[DFT (r2SCAN)] Pt2ZnIn2 [P-3m1]: permittivity at 633 nm (ε1) = 3.5, permittivity at 633 nm (ε2) = 9.1
[DFT (r2SCAN)] Sn2Al3FeY3 [P-62m], 119Sn Mössbauer spectrum: isomer shift against CaSnO3 or SnO2 (Sn) = 1.78 mm/s, quadrupole splitting (Sn) = 1.01 mm/s, field gradient Vzz (Sn) = -12.2 ×10²¹ V/m², field gradient's asymmetry (Sn) = 0.00
[r2SCAN+rVV10] diarsenic triselenide (As2Se3) [P-1]: electron mass (at 12° from c) = 0.32 m_e, electron mass (at 24° from [111]) = 0.81 m_e, electron mass (at 24° from [1−10]) = 2.2 m_e
[DFT (r2SCAN)] IrRuBaGe2 [I-4m2]: unscreened plasma energy of free electrons = 3.50 eV, least unscreened plasma energy over polarisations = 2.96 eV, lowest plasmon = 12.53 eV, sunlight absorbed by an opaque piece = 54 %, daylight through a 10 nm film = 32 %, width of hyperbolic range = 0.04 eV
[r2SCAN+rVV10] CrCsP2Se3S4 [C2]: hole mass (along [101]) = 0.74 m_e, hole mass (at 15° from [10−1]) = 9.5 m_e
[DFT (r2SCAN)] Zn2CuLa [F-43m]: reflectance (450 nm) = 51 %, reflectance (550 nm) = 62 %, reflectance (633 nm) = 69 %, reflectance (650 nm) = 70 %
[DFT (r2SCAN)] Cu3BaF9 [Amm2]: electron effective mass = 5.20 m_e
[DFT (r2SCAN)] V12PdGe3 [Pmmm]: field gradient Vzz (Pd) = 2.76 ×10²¹ V/m², field gradient's asymmetry (Pd) = 0.96, quadrupole coupling size (Pd) = 44.0 MHz, highest NQR line (Pd) = 11.7 MHz
[r2SCAN+rVV10] La6Bi3Sb2Se [C2/m]: elastic constant (C11) = 133 GPa, elastic constant (C12) = 18.3 GPa, elastic constant (C13) = 21.8 GPa, elastic constant (C22) = 99.5 GPa, elastic constant (C23) = 55.4 GPa, elastic constant (C33) = 94.9 GPa
[DFT (r2SCAN)] CrNb5Ta2 [Pbam]: nearest neighbours (Nb–Nb) = 2.81 Å, nearest neighbours (Ta–Cr) = 2.82 Å
[DFT (r2SCAN)] AlYLa2 [P4mm]: field gradient Vzz (Y) = 2.90 ×10²¹ V/m², field gradient's asymmetry (Y) = 0.00, field gradient Vzz (Al) = -1.33 ×10²¹ V/m², field gradient's asymmetry (Al) = 0.00, quadrupole coupling size (Al) = 4.70 MHz, highest NQR line (Al) = 1.41 MHz
[DFT (r2SCAN)] La5InS8 [I-4]: hole mass (in the ab plane) = 0.75 m_e, hole mass (along c) = 1.5 m_e
[DFT (r2SCAN)] Rh2Sr3P [R-3c]: mean interband ε2 from 800 to 2500 nm = 5.7
[DFT (r2SCAN)] 6H-perovskite Ru2LuBa3O9: electrons per atom (filled shells, Ru 4d) = 5.7, band centre from the valence band top (filled shells, Ru 4d) = -4.39 eV, electrons per atom (filled shells, O 2p) = 5.0, band centre from the valence band top (filled shells, O 2p) = -3.45 eV
[r2SCAN+U shifted to the HSE06 gap] V2F7 [C2/c]: refractive index at long wavelengths = 1.59, electronic permittivity = 2.51, refractive index at 589 nm = 1.62, birefringence at long wavelengths = 0.136, birefringence at 589 nm = 0.149, Abbe number = 16
[DFT (r2SCAN)] Ag5As [Cm]: field gradient Vzz (As) = 7.13 ×10²¹ V/m², field gradient's asymmetry (As) = 0.49, quadrupole coupling size (As) = 53.7 MHz, highest NQR line (As) = 27.9 MHz
[DFT (r2SCAN)] GaZnTi2 [Fm-3m]: unscreened plasma energy of free electrons = 3.33 eV, lowest plasmon = 15.48 eV, plasmonic quality −ε1/ε2 at 633 nm = 0.09, sunlight absorbed by an opaque piece = 47 %, daylight through a 10 nm film = 25 %, mean interband ε2 from 800 to 2500 nm = 24
[DFT (r2SCAN)] Ni2YBaP2 [P-3m1] (remark: metallic, and in good metals electrons carry most of the heat): bulk over shear modulus = 2.00, longitudinal sound speed = 5.31 km/s, transverse sound speed = 2.91 km/s, mean sound speed = 3.25 km/s, Debye temperature = 361 K, minimum lattice thermal conductivity = 0.86 W/(m K)
[DFT (r2SCAN)] IrMg2Ge2 [C2/m]: mean Bader basin volume (Mg) = 6.4 Å³, mean Bader basin volume (Ir) = 28.7 Å³, mean Bader basin volume (Ge) = 24.0 Å³
[DFT (r2SCAN)] Sn4Pd15Sb [P4/mmm]: field gradient Vzz (Sb) = 1.58 ×10²¹ V/m², field gradient's asymmetry (Sb) = 0.00, quadrupole coupling size (Sb) = 20.8 MHz, highest NQR line (Sb) = 6.24 MHz
[r2SCAN+rVV10] MgCs6Br8 [Fm-3m]: nearest neighbours (Mg–Br) = 2.75 Å, nearest neighbours (Cs–Br) = 3.53 Å
[hybrid DFT (HSE06)] C10H7N3O5Zn [Cc]: calculated least direct gap = 4.68 eV, calculated band gap with spin-orbit coupling = 4.66 eV
[DFT (r2SCAN)] PtNiSc2 [P4/mmm]: mean Bader charge (Sc) = 1.58 e, mean Bader charge (Ni) = -1.43 e, mean Bader charge (Pt) = -1.74 e
[GW (G0W0 from r2SCAN)] ditantalum pentoxide (Ta2O5) [Cmcm]: calculated band gap = 5.22 eV [experiment: Ta2O5 (phase not stated): band gap = 4.2 eV (300 K)]
[DFT (r2SCAN)] CuCaSr [Immm]: mean Bader basin volume (Sr) = 29.0 Å³, mean Bader basin volume (Ca) = 31.1 Å³, mean Bader basin volume (Cu) = 42.8 Å³
[DFT (r2SCAN)] Co8V5 [R-3m]: electrons per atom (filled shells, V 3d) = 4.0, band centre from the Fermi level (filled shells, V 3d) = -2.07 eV, electrons per atom (filled shells, Co 3d) = 7.8, band centre from the Fermi level (filled shells, Co 3d) = -2.77 eV
[r2SCAN+U shifted to the HSE06 gap] SrNiSe2O8 [R-3]: onset of direct absorption at 1 per μm = 5.74 eV, calculated onset above band gap = 0.68 eV, onset of direct absorption at 10 per μm = 6.05 eV, direct absorption at 589 nm = 0.00 per μm, efficiency of an ideal solar cell 0.5 μm thick by direct absorption = 0.0 %
[r2SCAN+rVV10] IrZn2Br8 [C2/m]: electron mass (along b) = 2.5 m_e, electron mass (at 16° from the normal to the bc plane) = 17 m_e
[r2SCAN+U+rVV10] MgCoCl4 [P2/m]: volume = 21.4 Å³/atom
[DFT (r2SCAN)] AuMo3N [Pm-3m]: permittivity at 633 nm (ε1) = -5.4, permittivity at 633 nm (ε2) = 26
[r2SCAN+rVV10] Y5Sb4Se [I4/mmm]: absorption of a small sphere in water (400 to 700 nm) = 13 μm²/μm³, absorption of a small sphere in water (700 to 1350 nm) = 5.4 μm²/μm³
[DFT (r2SCAN)] ferroelectric caesium dihydrogen arsenate: formation energy = -1.47 eV/atom